DFT-r2SCAN run on Cs2TiS3 [Cmcm] finished: energy of the cheapest swap of two unlike atoms = 5.00 eV
r2SCAN+rVV10 run on In₃AsSe₃ [No. 8] finished: energy of the cheapest swap of two unlike atoms = 3.07 eV
DFT-r2SCAN run on Lu₂TiO₅ [No. 62], elements: metals finished: energy of the cheapest swap of two unlike atoms = 2.57 eV
DFT-r2SCAN run on RhSbSe [No. 198], elements: metals finished: energy of the cheapest swap of two unlike atoms = 4.66 eV